{"compound": "CsY3Ga2Te4", "space_group": "P2/m", "method": "r2SCAN+rVV10", "average volume per atom [Å3/atom]": 36.0}